formula  case  functional  remark  mean Ir-H bond length between added atoms and the substrate [Å]
CsCl-type IrAl(110) with an ordered adlayer of one H atom per primitive surface cell  1×1 surface unit cell  DFT-r2SCAN  the layer's order was imposed  1.61